First-principles data

formula, space group, system, theory, typical distance from Mg to the nearest Mg [Å], typical distance from Mg to the nearest Cu [Å], typical distance from Mg to the nearest Al [Å], typical distance from Cu to the nearest Cu [Å], typical distance from Cu to the nearest Al [Å], typical distance from Al to the nearest Al [Å]
copper dialuminide, No. 140, "randomly distributed substitutional Mg on Al sites, 6.2 per 100 lattice sites, or 9% of the Al sites", PBEsol, 3.77, 2.62, 2.86, 2.40, 2.53, 2.71